Crystal  Symmetry  System  Functional  Remark  Result  expt.
LiPtIn2  Fm-3m  (331) surface  DFT (r2SCAN)  -  specific surface energy 0.82 J m-2  -
BaCaSi  Pnma  -  DFT-PBE  -  atomic volume 33.1 Å3/atom  -
Zn-doped CuInSe$_{2}$ (10^18 cm⁻³) grown at 600 °C with an anion share of 1 and a Cu share of 0.8  -  -  VASP (PBEsol)  in holes, at the solubility limit  common logarithm of the doping limit per cubic centimetre 20.89  -
ordered PdGa$_{0.5}$Al$_{0.5}$  P2$_{1}$  -  DFT (r2SCAN)  -  mass density 8.83 g/cm³; energy relative to the most stable decomposition products 1 meV/atom; E$_{coh}$ 4.45 eV per atom; N(E$_{F}$) 0.26 per eV per atom  -
F$_{4}$LaO$_{2}$Ta  I4/m  -  G₀W₀@r2SCAN, before the exciton  -  theoretical E$_{g}$ (G0W0, no excitonic correction) 5.71 eV  -
Be-doped BAs (10^19.25 cm⁻³) grown at 900 °C with an anion share of 1  -  -  HSE (25% exact exchange, 33% in cubic BN)  -  E$_{A}$ − E$_{V}$ 0.0488 eV  -
B$_{2}$CdO$_{6}$Pb  R-3  -  HSE06+D3  -  theoretical direct gap E$_{g}$^dir 3.64 eV; mass density 6.56 g/cm³; energy relative to the most stable decomposition products -7 meV/atom  -
InAs subjected to a strain of +0.5%  -  -  VASP (HSE06, coarse mesh)  -  log10 of the direct electron Auger coefficient C$_{n}$ -26.90 cm⁶/s; log10 of the phononless hole Auger coefficient -27.83 cm⁶/s; lower of the Γ–X and Γ–L valley separations 1.17 eV  -
CsLiO$_{4}$Y$_{2}$  P6$_{3}$mc  -  DFT (r2SCAN)  -  total magnetic moment per atom 0.00 Bohr magnetons per atom  -
AuCaLi  F-43m  -  DFT (r2SCAN)  -  formation energy -0.48 eV per atom  -
HfO2: the (−111) surface of monoclinic HfO2 with 4 H added and 1 O removed, structure 9a81ba  -  -  Ours   (PBEsol)  -  energy difference ΔE with respect to the starting configuration -2.18 eV  -
CdI  C2/m  -  DFT (r2SCAN)  -  electronic part of the relative permittivity at the r²SCAN level 5.82  -
GeInO$_{6}$Sb  P312  -  DFT (r2SCAN)  -  formation energy -1.74 eV per atom  -
Si: the Si(001) surface with 1 As, 1 P and 4 H added, structure afcd83  -  -  Ours   (PBEsol)  -  energy difference ΔE with respect to the starting configuration -0.66 eV  -
AuCsI$_{4}$O$_{12}$  C2  -  DFT (r2SCAN)  -  mass density 5.40 g/cm³; energy relative to the most stable decomposition products 5 meV/atom; E$_{coh}$ 2.86 eV per atom  -
Ta7Mo2Bi  P4/nmm  -  r2SCAN+rVV10  -  formation energy -0.06 eV per atom  -
H–Si$_{3}$Ge$_{2}$–H slab stretched by 1% and charged with 6×10¹² electrons per square centimeter  -  -  DFT (r2SCAN)  -  Stark-effect gap shift ΔE$_{g}$ -179 meV  -
NaLuO2  R-3m  -  DFT (r2SCAN)  -  mass density 7.22 g/cm³; E$_{coh}$ 5.80 eV per atom  -
TeZn  -  -  HSE06+D3  -  theoretical energy gap 2.42 eV  band gap 2.26 eV (bulk)
alpha-CN$_{2}$Sr  -  -  r2SCAN+rVV10  -  formation energy -1.01 eV per atom  CN2Sr (phase not stated): formation enthalpy -72.5 kcal/mol, or -0.786 eV/atom (298 K)
Hf$_{5}$N$_{4}$Sn$_{2}$  P-3m1  -  DFT (r2SCAN)  -  mass density 12.24 g/cm³; E$_{coh}$ 6.59 eV per atom; N(E$_{F}$) 0.369 per eV per atom  -
ScIrAs  Pnma  -  DFT-PBE  -  mass density 10.34 g/cm³; energy relative to the most stable decomposition products 6 meV/atom; E$_{coh}$ 5.76 eV per atom; N(E$_{F}$) 0.58 per eV per atom  -
inverse spinel Mg$_{2}$O$_{4}$Sn  Imma  -  DFT (r2SCAN)  -  atomic volume 11.5 Å3/atom  -
4H-SiC sample with 10^15.4 boron impurity atoms per cubic centimeter, grown at an anion share of 1 and a temperature of 1200 °C  -  -  Ours   (r2SCAN)  an upper limit  log₁₀ of the charge carried by compensating defects in e per cm³ 12  -